DFT results

1. tetragonal (P42/nmc) Hf0.5Zr0.5O2 with N on 6.25% of the anion sites and compensating vacancies on 3.12% of the O sites, stress-free, one quasi-random Hf16Zr16O58N4 cell: r2SCAN meta-GGA (remark: the same calculation in r2SCAN+rVV10 missed its lab check) total energy relative to the ferroelectric orthorhombic phase (Pca21) 14.0 meV per formula unit
2. clean surface of InGaZnO4 in the amorphous phase, Ga atom (bonded to 3 C, and to O of the surface) of intact adsorbed GaMe3, coverage 0.86 per nm²: HSE06 ΔSCF on r2SCAN+rVV10 geometries (remark: not checked against measurements; one small patch, and a learned potential made the glass; at best metastable, as a reacted form is lower) Ga 2p3/2 CLS (ref. Ga bound to 3 C in GaMe3 gas) -0.95 eV
3. gaseous MoCl2I⁺, triplet, cation of: dichloroiodomolybdenum: r2SCAN-D4//ωB97X-D3(BJ) (remark: the singlet is spin-contaminated, so the true gap is probably about twice this) singlet–triplet electronic energy gap (ES − ET) 0.22 eV
4. amorphous ternary oxide containing gallium and zinc in a mole ratio of 5 to 1, O atom (bonded to 3 Ga; 3.93 Å from the defect) at an O vacancy holding two H (charge +2; as one H on metal and a hydroxyl; the missing O was bonded to 2 Ga and 2 Zn; nearest metals Ga at 1.8 Å, Zn at 2.2 Å, Ga at 2.3 Å, Zn at 2.5 Å and Ga at 3.2 Å): LAK on r2SCAN geometries (remark: such values missed their lab check; a learned potential made the glass) ¹⁷O quadrupolar coupling constant C_Q 4.05 MHz
5. elementary step CH3OH* → CH2OH* + H* on F-covered Mo(110) with 7.1 preadsorbed F atoms per nm², 1.12 nm² cell: optB88-vdW//rev-vdW-DF2 (remark: the same calculation in rev-vdW-DF2 missed its lab check on clean surfaces' barriers; the layer rearranges into a higher form than its reference, and a lower one may exist; the barrier may be too high, as the path starts above the reactants' lowest state) Ea of the reverse step, with the products adsorbed apart as the reference 0.82 eV
6. hydroxylated α-Al2O3(0001), with 15.3 bridging OH per nm², after adsorbing 4.4 HF per nm², 1.37 nm² cell: r2SCAN+rVV10 (remark: a rebuilt layer, which a real surface needn't reach) highest occupied energy level in the top half of the slab with respect to vacuum -6.99 eV, conduction band edge of the slab's upper half on the absolute (vacuum) scale -1.00 eV
7. TaPtTe5 (Cmcm), r2SCAN structure, axes a < b < c: r2SCAN with spin–orbit coupling (remark: without dispersion, so weakly bound layers or chains may lie too far apart) areal ballistic conductance for transport normal to the (111) plane 0.228 ×10¹⁵ S/m²
8. the aqueous cleavage of the Si-P bond of SiH2(OH)-PH2 (a cluster model of phosphorus-doped silicon) by HF2⁻, 3 further explicit waters, etchant at 1 mol/L, associative path: B3LYP-D4/C-PCM (remark: this method missed its lab check; rough, as its top isn't a saddle) ΔG(lower → upper point) at T = 25 °C using the barrier-determining pair from ωB97M-V 51.6 kJ/mol
9. NiSi2 (Fm-3m, No. 225), Ge randomly substituted for Si, 2.9 per 100 lattice sites, or 4% of the Si sites: DFT (PBEsol) d_min(Ge–Ge) 2.74 angstrom, minimum interatomic distance r_min for Ge-Ni pairs 2.38 angstrom, minimum interatomic distance r_min for Ge-Si pairs 2.69 angstrom, d_min(Ni–Ni) 3.69 angstrom, minimum interatomic distance r_min for Ni-Si pairs 2.28 angstrom, d_min(Si–Si) 2.64 angstrom
10. transition state of the gas-phase protolysis Ru(EtCp)(dmpd) + CH3OH → Ru(CH3O)(dmpd) + EtCpH, singlet path; EtCpH: 1-ethylcyclopentadiene, dmpd: 2,4-dimethylpentadienyl: ωB97X-D3(BJ) unsigned imaginary frequency νi 1148 cm^-1, net Hirshfeld charge on the first reactant moiety 0.10 e
11. free-standing 2H-WSe2 ML with Zr at one W site and an H atom adsorbed beside it: r2SCAN+rVV10 thermodynamically stable charge state with the Fermi level at mid-gap -1 e
12. O vacancy near the interface of orthorhombic Hf0.5Zr0.5O2(100) on amorphous SiO2, 1.8 Å into the orthorhombic Hf0.5Zr0.5O2 from interface 1, total charge 0, reaction: the O vacancy + H2 → 2 H on its cations: r2SCAN meta-GGA (remark: one path at one site in one model; not checked against measurements) energy of the initial state with respect to the neutral site plus free H2 0.06 eV, relative energy of the transition state (zero: separated neutral site and H2 gas molecule) 0.46 eV, final-state energy relative to the isolated neutral site and gas-phase H2 -1.09 eV
13. SiO2 (amorphous, dried, strained exposed Si, 1.4 free OH/nm²), reaction Ge2H6 → Ge2H5* + H* (with the H going to the surface's O, opening one of the surface's Si-O bonds), 1.45 nm² cell: r2SCAN+rVV10 (remark: not checked against measurements; one patch of a glass that a learned potential made; the slab has a lower form) reaction energy before product desorption, relative to the separated reactants -1.29 eV
14. Pt2 cluster on Ag(111), unreacted with the surface: DFT (PBEsol) (remark: the same calculation in r2SCAN+rVV10 missed its lab check) energy of the heaped or upright form less the flat-lying form 2.08 eV
15. reaction Ni(CH2CHCH2)(Cp)* → Ni(CH2CHCH2)* + (Cp)* on Ni/Si-terminated NiSi(111): r2SCAN+rVV10//rev-vdW-DF2 (remark: this method puts whole depositions too far uphill) ΔE of reaction with adsorbates at infinite separation -2.57 eV
16. bare β-Si3N4(0001), O atom (in C5H7O2; bonded to C, and to Si of the surface; accepting an H bond from N; one of 2 alike) of reacted acetylacetone (enol) (split into C5H7O2 (on N and Si) and H (on N)), coverage 0.67 per nm²: HSE06 ΔSCF on r2SCAN+rVV10 geometries (remark: not checked against measurements; the surface is metastable, as it has a lower form; other products may be lower) core-level shift (CLS) of O 1s with respect to O bound to C in the free acetylacetone molecule 0.00 eV
17. amorphous ternary oxide containing gallium and zinc in a mole ratio of 2 to 1, O atom (bonded to 2 Ga and 1 Zn at 1.81 to 1.99 Å) (the highest in coupling of 3 such), defect-free, quenched sample 1: HSE06 on r2SCAN geometries (remark: such values missed their lab check; a learned potential made the glass) ¹⁷O quadrupolar coupling constant C_Q 5.73 MHz
18. tricarbonyl(1,3-cyclohexadiene)ruthenium adsorbed on Si(100)-(2×1), with one OH and one H on each dimer, and every OH on the same side of the row, coverage 0.85 per nm², intact: r2SCAN+rVV10 net QTAIM charge of the adsorbate 0.00 e, vacuum-level change caused by the adsorbate -0.03 eV
19. dissociative electron ionisation of an isolated ZrH2Cl molecule giving neutral ZrHCl, H⁺ and 2 outgoing electrons: CCSD(T)//ωB97X-D3(BJ) (remark: not checked against measurements; a structure keeps a stray imaginary mode) minimum energy thermochemically required for the reaction at 0 K 16.77 eV
20. TiC (Fm-3m), randomly placed Si atoms on Ti sites, 5.8 per 100 lattice sites, or 12% of the Ti sites: DFT (PBEsol) root mean square deviation (RMSD) of atomic positions from the lattice sites 0.04 angstrom, largest principal strain against the perfect crystal at equal volume (in any cell, uncertain by up to 2 points) 0.1 %
21. ZrSi (Cmcm, No. 63), antisite mixing between the sublattices, long-range order parameter 0.75, where 1 is ordered and 0 random, atoms at rest, averaged over directions: r2SCAN + Kubo-Greenwood on PBEsol geometries (remark: not checked against measurements; the lattice partly rebuilt itself on relaxing; a cell changed shape, which a film might not allow) ρ_res 184 micro-ohm cm
22. wurtzite GaN with Gd on 16.7% of the cation sites, (0001) film at -3% biaxial strain, one quasi-random Ga40Gd8N48 cell: r2SCAN meta-GGA (remark: not checked against measurements) √(C33^D/ρ) 7.04 km s⁻¹
23. cubic perovskite SrNbO3 (Pm-3m, No. 221), r2SCAN structure: LAK + Boltzmann transport with a constant relaxation time (remark: the same calculation in r2SCAN missed its lab check on Hall coefficients for a constant mean free path) ordinary RH at 295 K (low-field limit, negative if electron-like) -3.03 ×10⁻¹⁰ m³/C
24. the reaction W((CH3)3CN)2(N(CH3)2)2* → W((CH3)3CN)2(N(CH3)2)* + N(CH3)2* on W(110): harmonic transition-state theory on rev-vdW-DF2 (remark: this method missed its lab check on barriers) log10(kf/s⁻¹) at 200 °C 12.0, log10(kf/s⁻¹) at 300 °C 12.3, log10(kf/s⁻¹) at 400 °C 12.6, log10 kb (s⁻¹ per site, unit coverages) at 300 °C 2.4, log10 of the reactive sticking coefficient at 300 °C 0.0